First-principles data

According to r²SCAN, an In atom (neighbours O at 2.12, 2.18, 2.20, 2.21 and 2.32 Å; nearest metal Ga at 3.02 Å; 3.52 Å from the defect) at an O vacancy holding one H (charge 0; as H on metal; the missing O was bonded to 2 In and 2 Zn; nearest metals Zn at 1.9 Å, In at 2.0 Å, In at 2.5 Å, Zn at 2.8 Å and In at 3.5 Å) in non-crystalline InGaZnO<sub>4</sub> formed by cooling at 270 kelvin per picosecond (remark: not checked against measurements; a learned potential made the glass; this method's Ga and In couplings were 30 to 70% too small in two measured radicals; the isotropic part lacks core polarization; this form is never the stable one in HSE06) has an isotropic ¹¹⁵In hyperfine coupling of 213 MHz, a principal ¹¹⁵In hyperfine value (smallest in size) of 172 MHz, a principal ¹¹⁵In hyperfine value (middle in size) of 177 MHz and a principal ¹¹⁵In hyperfine value (largest in size) of 291 MHz.